Simulation summary

We ran HSE06 on lanthanum scandium oxide (LaScO3) in Imma and found that its E_f is -3.67 eV/atom.